When the gas-phase dissociative ionization e⁻ + Pt(CO)2(py) → Pt(CO)(py)⁺ + CO + 2 e⁻ (py: pyridine) is calculated with B2GP-PLYP-D3(BJ)//ωB97X-D3(BJ) (remark: not checked against measurements), the thermochemical threshold E_th(0 K) is 8.36 eV.